HSE06 gives W substituting for Mo (next to 2 Mo and 6 Ta) in Ta5Mo3 in Pmm2 (1 in 12) an energy of substitution of 0.2 eV.

GGA-PBEsol gives Cd substituting for Zn (next to 4 Ca and 4 La) in CaLa2Zn3 in P4/mmm (1 in 12) an energy of substitution of -0.2 eV.

r²SCAN+D3(BJ) gives a molybdenum atom occupying an aluminum lattice site (MoAl) in zinc-blende aluminium phosphide (1 in 27) (remark: doubtful) an energy of substitution of 3.0 eV.

HSE06 predicts that B on the Zn site (site 2 of 2) in BeZn4S5 in I-4m2 (1 in 20) (remark: doubtful: it includes the strain energy of another functional's geometry) has an energy of substitution of 4.2 eV.

WC predicts that a tin atom occupying an indium lattice site (SnIn) in Ag₅ZnIn in P4/mmm (1 in 4) (remark: doubtful: it includes the strain energy of another functional's geometry) has an energy of substitution of 0.1 eV.

optB88-vdW predicts that a silver atom occupying a rhodium lattice site (AgRh) (site 1 of 2) in La₈Rh₅Co in I-4 (1 in 10) (remark: doubtful: it includes the strain energy of another functional's geometry) has an energy of substitution of 0.9 eV.

r²SCAN+SOC predicts that In substituting for Ta in Ta2Co in I4/mcm (1 in 16) (remark: doubtful: it includes the strain energy of another functional's geometry) has an energy of substitution of 1.0 eV.

GGA-PBEsol gives Si substituting for C (site 3 of 3) in TaNbW2C3 in R3m (1 in 12) an energy of substitution of 2.9 eV.

PET-MAD-S 1.6 (machine-learned potential) gives a phosphorus atom occupying a sulfur lattice site (PS) (next to 2 Mo and 1 Zr) in Zr₂WMoS₈ in Pmm2 (1 in 16) (remark: doubtful: it includes the strain energy of another functional's geometry) an energy of substitution of 1.7 eV.

LDA gives C substituting for P (site 2 of 2) in Al7P2As3Sb2 in R3m (1 in 8) (remark: doubtful: it includes the strain energy of another functional's geometry) an energy of substitution of 2.4 eV.

rev-vdW-DF2 predicts that a bismuth atom occupying a niobium lattice site (BiNb) in rock-salt niobium(IV) carbide (1 in 16) (remark: doubtful: it includes the strain energy of another functional's geometry) has an energy of substitution of 7.5 eV.

r²SCAN predicts that a tin atom occupying a germanium lattice site (SnGe) in orthorhombic calcium metagermanate perovskite (1 in 8) has an energy of substitution of 0.2 eV.

rev-vdW-DF2 gives a bismuth atom occupying an antimony lattice site (BiSb) in Ca₂Au₂PSb in P3m1 (1 in 9) (remark: doubtful: it includes the strain energy of another functional's geometry) an energy of substitution of 0.7 eV.

OFR2 predicts that a selenium atom occupying a carbon lattice site (SeC) (next to 3 Nb and 3 Ti) in TiNb₃C₂N₂ in R3m (1 in 8) (remark: doubtful: it includes the strain energy of another functional's geometry) has an energy of substitution of 2.5 eV.

PET-OMat-S (machine-learned potential) predicts that a lithium atom occupying a zinc lattice site (LiZn) (site 2 of 3) in Ba₂Zn₄In₃Sn in P-4m2 (1 in 16) has an energy of substitution of -0.1 eV.

r²SCAN gives a cadmium atom occupying a gallium lattice site (CdGa) in ScZnGaO₄ in Imma (1 in 4) an energy of substitution of 3.9 eV.

r²SCAN gives a zinc atom occupying an indium lattice site (ZnIn) (site 8 of 8) in Mg₂In₄Ga in P1 (1 in 16) an energy of substitution of 0.3 eV.

PET-OMat-S (machine-learned potential) gives a gallium atom occupying an aluminum lattice site (GaAl) in H₆AlO₄I in C2/c (1 in 4) an energy of substitution of 3.2 eV.

r²SCAN+SOC gives a tellurium atom occupying a selenium lattice site (TeSe) (site 2 of 2) in Cu₂CdSnSSe₃ in Cm (1 in 12) (remark: doubtful: it includes the strain energy of another functional's geometry) an energy of substitution of 0.5 eV.

LDA gives an indium atom occupying a magnesium lattice site (InMg) in MgCd₂ZnTe₄ in P1 (1 in 4) (remark: doubtful: it includes the strain energy of another functional's geometry) an energy of substitution of 1.8 eV.

vdW-DF-C09 predicts that Bi substituting for Nb in Li3LaNb4O12 in Im-3 (1 in 8) (remark: doubtful: it includes the strain energy of another functional's geometry) has an energy of substitution of 5.3 eV.

GGA-PBEsol predicts that Re substituting for Fe (site 1 of 2) in Fe3O4 in Amm2 (1 in 18) (remark: doubtful: it relaxed to a cell whose proportions differ from the given one's by over 8%) has an energy of substitution of 1.2 eV.

MACE-MPA-0 (machine-learned potential) gives Fe substituting for Pt (site 2 of 4) in Zr2NbPt9 in P4/mmm (1 in 18) an energy of substitution of 1.2 eV.

GGA-PBEsol gives a bromine atom occupying a selenium lattice site (BrSe) in pyrite-type MgSe₂ (1 in 16) an energy of substitution of 0.0 eV.

r²SCAN+SOC predicts that a cadmium atom occupying a niobium lattice site (CdNb) in NbIr in P4/mmm (1 in 16) has an energy of substitution of 1.6 eV.

r²SCAN predicts that a germanium atom occupying a gallium lattice site (Ge_{Ga}) in V₆IrGa in Pm-3 (1 in 4) has an energy of substitution of -0.4 eV.

SevenNet-0+D3(BJ) (machine-learned potential) gives an yttrium atom occupying a strontium lattice site (YSr) in SrSc₂TiO₆ in Pmn2₁ (1 in 4) an energy of substitution of -1.1 eV.

GGA-PBEsol gives a rhodium atom occupying a tin lattice site (RhSn) in strontium orthostannate in Cmce (1 in 4) an energy of substitution of 3.2 eV.

PET-OMat-S (machine-learned potential) gives a cadmium atom occupying a gold lattice site (CdAu) (14-fold site) in Au₈Cu₄Bi in C2/m (1 in 16) an energy of substitution of -0.4 eV.

SOGGA11 gives Br substituting for Se in MgCd3SeTe3 in Amm2 (1 in 4) (remark: doubtful: it includes the strain energy of another functional's geometry) an energy of substitution of 1.1 eV.

HSE06 predicts that a palladium atom occupying a tantalum lattice site (PdTa) in D022 tantalum trialuminide (1 in 9) has an energy of substitution of 0.2 eV.

BEEF-vdW predicts that a palladium atom occupying a platinum lattice site (PdPt) (12-fold site) in SrPt₃P in C2/m (1 in 18) (remark: doubtful: it includes the strain energy of another functional's geometry) has an energy of substitution of 0.0 eV.